Computed values

Q: What does PBE+D3(BJ) give for Sb substituting for Hf in HfSnS4 (space group P-3m1) (11.1% Sb) (remark: doubtful)?
A: The net spin magnetisation per cell is 0.500 μB and the highest spin magnetic moment among all atomic sites is 0.060 μB.

Q: What does PBEsol+D3(BJ) give for Cs₂HF (space group R3̄m)?
A: The average electron effective mass is 0.53 mₑ.

Q: What does DFT-PBEsol give for a (100)-oriented slab of Ti₂WSi₆ (~8 Å slab cut parallel to {001} of the tetragonal parent structure, with Al occupying the outermost Si sites)?
A: The vacuum work function is 3.4 eV.

As measured, AlN (P63mc) has a band gap of 6.02 eV (wurtzite, 298 K).
Q: What does DFT-HSE06 give for wurtzite AlN (space group P63mc)?
A: The theoretical electronic band gap is 5.5 eV.